First-principles data

Li2ZnSiS4 (space group I-4) by DFT-r2SCAN -> static k value 7.1
BiMgO<sub>2</sub>Cl (space group P2<sub>1</sub>/m) by r2SCAN+rVV10 -> ΔE<sub>f</sub> -2.02 eV/atom